Calculated properties

Ca4Pd4ZnAg in C2/m by LDA (remark: doubtful: it includes the strain energy of another functional's geometry) → formation energy referenced to the Immm phases of Ca2Pd2Zn and Ca2Pd2Ag -5.982 meV/atom
Al4Ge in I4/m by MACE-MPA-0 (machine-learned potential) → lowest zone-centre optic mode frequency (negative when imaginary) 116.7 1/cm
Sc3S2 in R-3m, +4.5% shear strain between [11-20] and [0001] by PBEsol (remark: without LO-TO splitting) → top zone-centre optical mode 360 1/cm
TaAlCu4 in F-43m by r²SCAN → lowest zone-centre optic mode frequency (negative when imaginary) 70.58 1/cm
OsInOCl4 in C2/m by HSE06 (remark: doubtful: it includes the strain energy of another functional's geometry) → E_form -0.71 eV per atom
calcium magnesium nitride in P-3m1, -0.75% uniaxial strain along [0001] by PBEsol → volume per atom 12.9 Å^3/atom
TiSi3Ge4 in Pm by PBEsol (remark: without LO-TO splitting) → top zone-centre optical mode 448 1/cm
Al7NAs6 in R3 by r²SCAN → hole eff. mass (directional harmonic avg.) 0.593 m_0